DFT results

Compound  Case  Method  Remark  Shortest Si–N bond [Å]  Length of the longest silicon–nitrogen bond [Å]  Surface–adsorbate Si–O bond length [Å]
bare β-Si3N4 (0001) surface  surface Si atom (bonded to 3 N, and to O of the adsorbate; 0.2 Å below the adsorbate-free surface's top heavy atom) beside reacted AlMe2(OiPr) (split into Al (on N), 2 × CH3 (on Si) and C3H7O (on Si)), 0.67 nm⁻² coverage  r²SCAN+rVV10  the surface is metastable, as it has a lower form; other products may be lower  1.71  1.77  1.62